[ωB97M-V/SMD//B3LYP-D4] second transition state in the aqueous oxidation of the Si-H bond of SiH3-H by ClO⁻, 3 further explicit waters, etchant at 1 mol/L, multistep oxidation; at this point: H-O forms, Si-H breaks and O-Cl breaks: Si–H(leaving group) Wiberg bond index = 0.63, partial charge on the central Si from IAO population analysis = 0.76 e, IAO charge on the leaving H = -0.12 e